Calculations on H4 Mg2 Ni1 [Imm2] with r2SCAN yield a formation energy from the elements of -0.26 eV/atom.

Calculations on Al1 Cs2 F6 In1 [Fm-3m] with r2SCAN yield a crystallographic density Dx of 4.74 g/cm^3, an E_compound − E_competing phases of 35 meV/atom and a cohesive energy (E_coh) of 4.42 eV/atom.

With HSE06, we obtain for Ca2Al3As3S2 [Pmn21] a calculated minimum direct band gap of 2.27 eV.

Calculations on Se4 Ta1 Tl3 [I-43m] with HSE06 yield a calculated E_gap of 2.78 eV.

With r2SCAN, we obtain for Cl2 O8 W3 [P6] a formation energy from the elements of -2.09 eV/atom.

With r2SCAN, we obtain for VCoB8 [Fdd2] an atomic volume of 7.5 Å^3/atom.

With r²SCAN+U, we obtain for Ca4VO5 [C2/m] a formation energy from the elements of -3.04 eV/atom.

Calculations on Sb1 Ti8 [P6_3/mmc] with r2SCAN yield a maximum atomic magnetic moment μ_max of 0.89 μ_B, a saturation magnetisation μ_0M_s of 0.00 T and an absolute DOS spin polarization at EF of 0.0 %.

Calculations on MoO(OH) [Cmc21] with r²SCAN+U yield a maximum atomic magnetic moment μ_max of 1.79 μ_B and a saturation magnetisation μ_0M_s of 0.00 T.

In experiments on Ca2SiO4 (monoclinic (belite), P21/c), the density is 3.28 g/cm³. With r2SCAN, we obtain for K2NiF4-type Ca2SiO4 [I4/mmm] a crystallographic density Dx of 3.86 g/cm^3, an E_compound − E_competing phases of 153 meV/atom and a cohesive energy (E_coh) of 6.06 eV/atom.

With r2SCAN, we obtain for Cr1 Mo2 Si6 [I4/mmm] a K0 of 217 GPa.

With HSE06, we obtain for B1 Br2 O3 Rb1 Zn2 [R32] an atomic volume of 23.8 Å^3/atom.

With r2SCAN, we obtain for Ti3SiC [Pm-3m] a formation energy from the elements of -0.64 eV/atom.

With r²SCAN+U+rVV10, we obtain for Br1 Cl2 Cr1 [C2/m] (remark: the magnetic order is undecided) a maximum atomic magnetic moment μ_max of 2.77 μ_B, a saturation magnetisation μ_0M_s of 0.37 T and an E(lowest non-FM order) − E(FM) of 0.0 meV per magnetic atom.

Calculations on Zn2FeScO5 [P63/mmc] with r²SCAN+U yield a crystallographic density Dx of 4.96 g/cm^3 and an E_compound − E_competing phases of 24 meV/atom.

With PBE, we obtain for La1 Rh2 Sn1 [Cmcm] an atomic volume of 21.0 Å^3/atom.